With vdW-DF-cx, we obtain for Mg₄SnSiO₈ (No. 216) an average volume per atom of 10.7 A^3/atom.
With SevenNet-l3i5+D3(BJ) (machine-learned potential), we obtain for Li₉Bi₂Sb (No. 71) an average volume per atom of 17.4 A^3/atom.